Computed values

* K2In2S3Te (space group C2), +1% biaxial strain in the (010) plane: HSE lattice parameter a 11.97 angstrom, b 7.169 angstrom, lattice constant c 7.504 angstrom, density 3.353 g/cc, mean nearest-neighbour distance 2.674 angstrom, min. Te–1NN distance 2.805 angstrom
* Y6IrO12 (space group R-3): r²SCAN direction-averaged hole mass mh (harmonic mean) 2.905 m_e, maximum atom-resolved spin moment 1.671 μ_B
* BaVAs₂O₈ (space group C2/m, monoclinic), under an applied pressure of 5 GPa: PBEsol+DMFT calculated electronic band gap 0.48 eV
* VSi (space group P2₁3, cubic): HSE bulk modulus K 202 GPa
* Ag₃InSe₂ (space group R32, rhombohedral): HSE (remark: doubtful: it includes the strain energy of another functional's geometry) ΔEf -0.10 eV atom⁻¹
* TeAsBr (space group P3m1, trigonal): r²SCAN+D3(BJ) direction-averaged hole mass mh (harmonic mean) 0.650 m_e
* Y₂Zr₂Rh₃ (space group R3̄m, rhombohedral), (0001) biaxial strain, ε = -1%: PET-OMat-S (machine-learned potential) V/N 21.3 Å³ per atom
* Fe2CoGe (space group F-43m), -1% biaxial strain in the (110) plane: MS-B86bl density of electronic states g(E) within roughly 0.2 eV on either side of the Fermi level 0.382 states/eV per atom, average band velocity magnitude at EF 4.363 10⁵ m/s, spin polarisation of the electronic states near the Fermi level 50.85 %, maximum atom-resolved spin moment 2.693 μ_B